crystal & system & method & remark & quadrupole coupling C_Q of ¹⁷O [MHz] \\
\hline
InGaZnO₄ (amorphous) & O atom (bonded to 2 In and 2 Zn; 3.32 Å from the defect) at interstitial H (charge -1; as a hydroxyl; nearest metals Ga at 2.5 Å, Ga at 2.5 Å, Ga at 2.8 Å, Ga at 2.9 Å and In at 3.0 Å) & HSE06 on r2SCAN geometries & such values missed their lab check; a learned potential made the glass; metals trap two of the electrons, and in HSE06 such forms are almost never as stable as charge +1; includes a lasting rearrangement of the glass & 2.27 \\